Simulation summary

Formula & System & Method & Remark & Result \\
\hline
vitreous GeSe₂ & reaction Ge-Se + H2 → Ge-H + H-Se of one molecule with one Ge-Se bond, a single typical 2.38 Å bond between the attacked Ge (bound to 4 Se) and the leaving Se (bound to 2 Ge, bond angle 80°) & PBE0-D3(BJ) on r²SCAN+rVV10 geometries & a learned potential made the glass & computed electronic gap of the cell at k = 0 before the gas molecule enters 2.39 eV; computed band gap Eg of the simulation cell (Γ point, pre-reactive complex) 2.40 eV; computed transition-state band gap at Γ 2.32 eV; computed cell bandgap at the Γ point after the reaction 2.41 eV \\
vitreous InGaZnO₄ & reaction In-O + H2 → In-H + H-O of one molecule with one In-O bond, single 2.09 Å bond chosen for low ETS, 5 O around the attacked In, 1 Zn and 2 In around the leaving O, whose other bonds make 93° and 132° with this one & PBE0-D3(BJ) on r²SCAN+rVV10 geometries & a learned potential made the glass & computed electronic gap of the cell at k = 0 before the gas molecule enters 3.42 eV; computed band gap Eg of the simulation cell (Γ point, pre-reactive complex) 3.38 eV \\
silicon (amorphous, hydrogenated, 10 at.% H, cell formula H₁₂Si₁₀₈) & reaction Si-Si + HCl → Si-Cl + H-Si of one molecule with one Si-Si bond, one Si–Si bond (2.29 Å) chosen for a low-lying TS, with 4 Si around the attacked atom and 4 Si around the leaving atom, whose other bonds lie at 62°, 111° and 138° to it & PBE0-D3(BJ) on r²SCAN+rVV10 geometries & a learned potential made the glass; the attacked bond doesn't fully break & computed transition-state band gap at Γ 2.21 eV; computed cell bandgap at the Γ point after the reaction 2.17 eV \\
a-SiOₓ (x = 1.75, Si₄₀O₇₀ model) & reaction Si-O + HCl → Si-Cl + H-O of one molecule with one Si-O bond, at one 1.64 Å bond picked for a low product, with the attacked Si bonded to 3 O and 1 Si, and the leaving O to 2 Si at an angle of 139° to the bond & PBE0-D3(BJ) on r²SCAN+rVV10 geometries & the glass is a bond-switching model & computed electronic gap of the cell at k = 0 before the gas molecule enters 6.37 eV; computed band gap Eg of the simulation cell (Γ point, pre-reactive complex) 6.37 eV; computed transition-state band gap at Γ 6.40 eV; computed cell bandgap at the Γ point after the reaction 6.47 eV \\
amorphous MgSiO3 & reaction Mg-O + H2 → Mg-H + H-O of one molecule with one Mg-O bond, at one 2.21 Å bond picked as typical, with the attacked Mg bonded to 5 O, and the leaving O to 2 Si and 1 Mg at angles of 90° and 120° to the bond & PBE0-D3(BJ) on r²SCAN+rVV10 geometries & a learned potential made the glass; the highest of 2 saddles & computed transition-state band gap at Γ 4.65 eV \\
vitreous Al₃O₃N & reaction Al-N + HCl → Al-Cl + H-N of one molecule with one Al-N bond, one 1.87 Å bond chosen for a low-energy saddle point, first shell 2 O + 2 N around the attacked Al and 4 Al around the leaving N, whose remaining bonds make angles of 82°, 110° and 156° with that bond & PBE0-D3(BJ) on r²SCAN+rVV10 geometries & a learned potential made the glass; the molecule falls apart with no barrier & computed cell bandgap at the Γ point after the reaction 5.45 eV \\
amorphous SiOₓ with x = 1.5 (modelled as Si44O66) & reaction Si-Si + HCl → Si-Cl + H-Si of one molecule with one Si-Si bond, at one 2.33 Å bond picked as typical, with the attacked Si bonded to 3 O and 1 Si, and the leaving Si to 1 O and 3 Si at angles of 104°, 108° and 114° to the bond & r²SCAN+rVV10 & the glass is a bond-switching model & computed electronic gap of the cell at k = 0 before the gas molecule enters 3.04 eV; computed band gap Eg of the simulation cell (Γ point, pre-reactive complex) 3.02 eV; computed transition-state band gap at Γ 2.94 eV; computed cell bandgap at the Γ point after the reaction 3.08 eV \\
borophosphosilicate glass with three B and two P to 14 Si (modelled as Si28B6P4O75) & reaction Si-O + CH3OH → Si-OCH3 + H-O of one molecule with one Si-O bond, at one 1.61 Å bond picked as typical, with the attacked Si bonded to 4 O, and the leaving O to 2 Si at an angle of 137° to the bond & PBE0-D3(BJ) on r²SCAN+rVV10 geometries & the glass is a bond-switching model; the highest of 2 saddles & computed transition-state band gap at Γ 7.60 eV \\